{"compound": "bare Ru(0001) surface versus a methylated amorphous SiO2 surface used to model SiOCH, with 2.8 Si-CH3 and 1.4 OH per nm²", "system": "initial uptake of tricarbonyl(2,3-dimethylbutadiene)ruthenium after the inhibitor 3-hexyne (100 Pa; a layer with a one-molecule gap in each cell wherever it stays), precursor supplied at 10 Pa", "method": "transition-state theory on optB88-vdW//r2SCAN+rVV10 (no better than guessing on published processes)", "remark": "r2SCAN+rVV10 missed its lab check on sticking probabilities; first steps on ideal surfaces, not a film's selectivity; one patch of a glass that a learned potential made; the slab may have a lower form; this approach missed its lab check on selectivity; uptake on Ru(0001) is rough; uptake on SiOCH may be too low", "log10 of the uptake rate on Ru(0001) over that on SiOCH (150 °C)": -6.6}
{"compound": "gaseous Te(tBu)", "system": "name: (tert-butyl)tellurium", "method": "binary-encounter-Bethe (BEB) theory on Hartree-Fock orbitals with an ωB97M-V threshold", "remark": "not checked against measurements", "peak total electron-impact ionization cross section [Å²]": 15.9, "electron energy at the peak of the ionization cross section [eV]": 65}
{"compound": "substitutional N at the O site in a-InGaZnO with In:Ga:Zn = 10:1:1", "system": "O site originally coordinated by Ga (1.86 Å) and three In (2.18, 2.24, 2.28 Å), E_F at the CBM, referenced to ½N2 and ½O2", "method": "HISS", "remark": "a learned potential made the glass; not checked against measurements, and a related check on crystals missed; a single hole may be bound too weakly; one site in one model", "formation energy (charge 0) [eV]": 5.09}
{"compound": "gas-phase dissociative ionization e⁻ + SnH(vinyl) → SnH⁺ + C2H3 + 2 e⁻", "method": "PBE0-D3(BJ)//ωB97X-D3(BJ)", "remark": "not checked against measurements", "thermochemical threshold energy at 0 K [eV]": 10.02}